amorphous ZrO2 between TiN(001) electrodes with 5.2 more O per nm², Zr atom (bonded to 6 O at 2.07 to 2.24 Å and 1 N at 2.71 Å; 2.7 Å into the amorphous ZrO2 from the electrode's outer plane) in a stack / r2SCAN (remark: one small model of the interface) / Bader charge of Zr (ground state) 2.67 e / gain of electrons on the atom with a core hole (in the bands within about 1 eV of the Fermi level) 0.36
hydroxyl-terminated β-Ga2O3(010), 5.8 terminal OH and 5.8 bridging OH per nm², reaction O-H* + InEt3 → O-InEt2* + C2H6 (first ligand exchange), 1.37 nm² cell / r2SCAN+rVV10 / length of the new In-O bond in the product 2.32 Å
Pca2₁ ZrO2 with 6.25% Sc on cation sites and 3.12% F on anion sites, stress-free, one quasi-random Zr30Sc2O62F2 cell, single domain, axis 1 the long one and 3 along the polarization as counted from fluorite / r2SCAN+rVV10 (remark: not checked against measurements) / elastic constant C44 86 GPa / elastic constant C55 88 GPa / elastic constant C66 122 GPa
clean Si(001)-2×1, reaction Si3H8(g) → SiH(SiH3)2* + H* (dissociative adsorption) at the two atoms of one dimer (bare Si and bare Si), 2.36 nm² cell / rev-vdW-DF2//r2SCAN+rVV10 (remark: not checked against measurements) / adsorption energy before reaction (negative if bound) -0.78 eV / reaction energy (from the separated reactants to the product) -2.50 eV
α-cristobalite SiO2(101) with 2.4 OSiMe3 and 2.4 OH per nm², surface Si atom (bonded to O and 2 C, and to O of the adsorbate; 1.3 Å below the adsorbate-free surface's top heavy atom) beside reacted CO2 (turned into C2H3O2 (with CH3 from the slab, on Si)), coverage 0.61 per nm² / r2SCAN on r2SCAN+rVV10 geometries (remark: one of several forms of this termination; other products may be lower) / Bader charge of Si (ground state) 2.99 e / Bader charge of Si (with the core hole, counting its charge) 2.53 e
Si2N2O (space group Cmc2_1, no. 36), B_{Si} defect, charge +1, spin 1, about C1 symmetry, nucleus: O with 1 B at 1.42 Å and 1 Si at 1.64 Å, 2.49 Å from the atom with the most spin / r2SCAN on HSE06 geometries (remark: in a test radical the isotropic part was over 25% off the all-electron value) / isotropic ¹⁷O hyperfine coupling a -13.2 MHz / axial ¹⁷O hyperfine coupling b (A∥ = a + 2b) 4.32 MHz
gas-phase reaction Te(OtBu)2 + H2O → Te(OH)(OtBu) + tBuOH / r2SCAN-D4//ωB97M-V (remark: not checked against measurements; the barrier from the reactants' complex may be much higher) / activation enthalpy at 298 K (one step, from separated reactants) 44.7 kJ/mol
gas-phase dissociative ionization e⁻ + MgCl(NHMe) → Mg(NHMe)⁺ + Cl + 2 e⁻ / r2SCAN-D4//ωB97X-D3(BJ) (remark: not checked against measurements) / thermochemical threshold energy at 0 K 11.88 eV